compound, system, theory, remark, "work of cleaving inside the Cu, leaving its interfacial layer attached [J m⁻²]"
coincidence interface of Cu(111) with N-terminated wurtzite AlN(000-1), "matched at 13:9 surface cells, rotated by 13.9°, AlN strained by -2.2% and -2.2%", r2SCAN+rVV10, not checked against measurements; an idealized interface; the clean interface may be only metastable, 3.93
coherent interface of Cu(111) with two sheets of h-BN, "matched at 1:1 surface cells, rotated by 0°, BN strained by 0.7% and 0.7%", rev-vdW-DF2, not checked against measurements; an idealized interface, 2.69
coincidence interface of Cu(111) with Ru(0001), "matched at 13:12 surface cells, rotated by 16.1°, Ru strained by -2.7% and -2.7%", DFT-PBEsol, not checked against measurements; an idealized interface, 3.36